1. CoNi3Ge4 in Pm: r²SCAN heat of formation -0.22 eV/atom
2. CeGd2TaO7 in Cmcm: r2SCAN+U heat of formation -3.75 eV/atom
3. AsTe in C2: r2SCAN+rVV10 heat of formation 0.09 eV/atom
4. Co2Ni3 in I4/mmm: r²SCAN heat of formation -0.01 eV/atom
5. Bi4SbS7 in Cm: r2SCAN+rVV10 heat of formation -0.34 eV/atom
6. Na(H2SeO3)(HSeO3) in Pc: r²SCAN heat of formation -1.03 eV/atom; vs lab value: Na(H2SeO3)(HSeO3) (P21/c): formation enthalpy = -1.1372 eV/atom (single crystal, 298.15 K, solution/reaction calorimetry)
7. Y2GeSe4 in Fd-3m: r2SCAN+rVV10 heat of formation -1.54 eV/atom
8. MoRh6Ir2 in C2/m: r²SCAN heat of formation -0.12 eV/atom
9. PmYCl3 in C2/m: r2SCAN+rVV10 heat of formation -2.24 eV/atom
10. Co5PdSe12 in C2/m: r2SCAN+rVV10 heat of formation -0.29 eV/atom
11. BC9N2Br2Cl5F2 in P-1: r2SCAN+rVV10 heat of formation -0.41 eV/atom
12. CuAu2Te4 in C2/m: r²SCAN heat of formation 0.02 eV/atom
13. HfZr3Sn2C2 in P3m1: r²SCAN heat of formation -0.87 eV/atom
14. Tl3Mn2USe6 in C2/m: r2SCAN+rVV10 heat of formation -0.91 eV/atom
15. YScCTe in P63mc: r²SCAN heat of formation -1.03 eV/atom
16. La2CoRh4P3 in P-4m2: r²SCAN heat of formation -1.05 eV/atom